* CaMgPd₂Al₂ (No. 164): WC (remark: doubtful: it includes the strain energy of another functional's geometry) heat of formation -0.7 eV/atom
* Zr₄In₂BN (No. 164): PBEsol heat of formation -0.8 eV/atom
* Ti₂IrSi₃ (No. 123): rev-vdW-DF2 heat of formation -0.5 eV/atom
* NaIrS₂ (No. 166): HSE06 heat of formation -0.9 eV/atom